DFT results

We ran LDA on a (100) slab of ScAlO$_{3}$ perovskite (7.8-Å-thick slab) and found that its VBM depth below vacuum is 6.77 eV.

We ran r²SCAN on a (110) slab of Ti$_{4}$CO (I4$_{1}$md) (7.4-Å-thick slab) and found that its surface energy γ is 2.81 J/m².

We ran LDA on Hg substituting for Ga in AgCuInGaTe4 (I-4) (20% Hg) and found that its computed ε(lowest unoccupied) − ε(highest occupied) is 0.000 eV.

We ran MACE-MPA-0 (machine-learned potential) on a germanium-on-aluminum substitution (Ge$_{\mathrm{Al}}$) (site 3 of 3) in Ba$_{2}$Ag$_{3}$Al$_{4}$Sn (C222) (1 of 12 replaced) and found that its energy of substitution is -0.20 eV.

When a (110) slab of RuCo$_{2}$Al$_{3}$ (P4/mmm) (6.1-Å-thick slab) is calculated with GGA-PBEsol, the average distance from each atom to its closest neighbor is 2.448 Å, the film thickness (nucleus to nucleus) is 4.159 Å and the shortest interatomic distance is 2.365 Å.

When Hf$_{2}$TaNi (P4/mmm) is calculated with vdW-DF3-opt1, the near-Fermi-level density of states (DOS, window half-width ≈ 0.2 eV) is 0.752 states/eV per atom and the Fermi-surface average of v$_{F}$ is 3.174 10⁵ m/s.

When neutral interstitial palladium (Pd$_{\mathrm{i}}$) in MnPt$_{4}$PdAs (P4/mmm) (28-atom host supercell, chemical potentials taken from the elemental phases) is calculated with r²SCAN, the formation energy E$_{f}$ is 1.73 eV.

We ran rVV10 on an atomically thin sheet of CuAsO$_{2}$ (P$\bar{1}$) (2L) and found that its directional harmonic mean hole mass ⟨1/m$_{h}$*⟩⁻¹ is 0.941 mₑ.

When neutral antisite manganese on the zirconium sublattice (Mn$_{\mathrm{Zr}}$) in Hf$_{3}$Zr$_{3}$MnSn$_{2}$ (P31m) (27-atom host supercell, chemical potentials taken from the elemental phases) is calculated with r²SCAN, the formation energy E$_{f}$ is 0.35 eV.

When an indium-on-strontium substitution (In$_{\mathrm{Sr}}$) in tausonite (SrTiO$_{3}$) (1 of 8 replaced) is calculated with GGA-PBEsol, the total spin moment m$_{s}$ of the cell is 1 μB and the largest local spin magnetic moment μ$_{spin}$ is 0.420 μB.

We ran MS-PBEl on a neutral strontium vacancy (V$_{\mathrm{Sr}}$) (site 1 of 2) in Sr$_{3}$Ta$_{2}$TiO$_{9}$ (P$\bar{3}$m1) (45-atom host supercell, chemical potentials taken from the elemental phases) (remark: doubtful: it includes the strain energy of another functional's geometry) and found that its formation energy E$_{f}$ is 1.21 eV.

When Ga substituting for As (4-fold site) in LaCoNiAs2 (Cmme) (1 in 12) is calculated with HSE12s, the near-Fermi-level density of states (DOS, window half-width ≈ 0.4 eV) is 0.379 states/eV per atom.

We ran HSE on neutral antisite tin on the indium sublattice (Sn$_{\mathrm{In}}$) (site 1 of 2) in Ba$_{5}$In$_{2}$Sn (Fmmm) (32-atom host supercell, chemical potentials taken from the elemental phases) (remark: doubtful: it includes the strain energy of another functional's geometry) and found that its formation energy E$_{f}$ is -0.98 eV.

When a (001) slab of Mg$_{2}$Au$_{9}$ (C2/m) (18.7-Å-thick slab) is calculated with r²SCAN, the average distance from each atom to its closest neighbor is 2.830 Å, the film thickness (nucleus to nucleus) is 17.82 Å and the shortest interatomic distance is 2.729 Å.

When a silicon-on-germanium substitution (Si$_{\mathrm{Ge}}$) in TiRuFeGe (F$\bar{4}$3m) (1 of 8 replaced) is calculated with DD-r²SCANH, the computed maximum bandgap in the neighbourhood of the Fermi energy is 0.691 eV and the computed ε(lowest unoccupied) − ε(highest occupied) is 0.691 eV.

We ran HSE on the (10-10) surface of TiWP2 (P-3m1) (11.0 Å film) and found that its near-Fermi-level density of states (DOS, window half-width ≈ 0.2 eV) is 0.541 states/eV per atom.